Simulation summary

We ran HSE06 (partly with r2SCAN force constants) + T-matrix and Boltzmann transport on Mo on Ga's site in beta-Ga2O3 (space group C2/m) (tetrahedral Ga site, charge +1, 2 unpaired electrons, no free-carrier scattering, averaged over directions) (remark: the same calculation in r2SCAN missed its lab check on dopants that give free carriers; the defect's scattering is probably a little low; leaves out scattering by the defect's spin or reorientation) and found that its defect density threshold for 10% suppression of κph at T = 300 K is 1.7e+19 cm^-3 and its defect density threshold for 50% suppression of κph at T = 300 K is 4.5e+20 cm^-3.